Calculated properties

r2SCAN run on CdKGeO3F (P-6m2) finished: heat of formation = -1.61 eV per atom